DFT results

We ran r²SCAN on Nb_Al in Heusler TiAlRu₂ (12.5% Nb) and found that its unit-cell parameter a is 6.078 Å, its ⟨d⟩ from the doped site to its 8 NNs is 2.632 Å and its relative change in mean atomic volume is 1.040 %.
We ran PBE+D3(BJ) on a 2D form of MoSeTe (C2/m) (1 layer) and found that its formation energy from the elements is -0.35 eV/atom.
We ran r²SCAN on A-Gd₂O₃(0001) surface (17.5 Å film) and found that its VBM depth below vacuum is 6.15 eV.
We ran r²SCAN on a 2D form of In₅GaTe₃Se₃ (Cm) (1 layer) and found that its electron affinity (EA) is 3.94 eV.
When the (11-20) surface of PdNi (R-3m) (5.3 Å film) is calculated with GGA-PBE, the net magnetization is 0.57 μ_B/atom.
When TaNb₃O₁₀ (Pm) is calculated with r²SCAN, the energy of mixing ΔE_mix (reference states: Ta₂O₅ and Nb₂O₅, both in space group Pbam) is 0.722 meV atom⁻¹.
We ran GGA-PBEsol on the (010) surface of PtNiGe2 (Pmc21) (6.0 Å film) and found that its surface formation energy is 1.88 J/m^2.
We ran r²SCAN on Na₂SiO₃ (Cmc2₁) and found that its calculated maximum gap around the Fermi energy is 4.516 eV and its calculated E_LUMO − E_HOMO is 4.516 eV.
When GaAl(100) surface (Aem2) (18.3 Å film) is calculated with LDA (VWN) (remark: doubtful: it includes the strain energy of another functional's geometry), the surface formation energy is 0.86 J/m^2.
We ran GGA-PBEsol on rock salt ScN(001) surface (11.2 Å film) and found that its surface formation energy is 1.35 J/m^2.
We ran B3LYP on a neutral O vacancy (site 1 of 6) in α-Bi2SeO5 (Aem2) (32-atom cell) and found that its calculated maximum gap around the Fermi energy is 2.912 eV and its calculated E_LUMO − E_HOMO is 2.912 eV.
We ran GGA-PBE on Mo₄O₂Se₃Te₃ (Pm) (remark: doubtful: it includes the strain energy of another functional's geometry) and found that its formation energy from the elements is -0.58 eV/atom.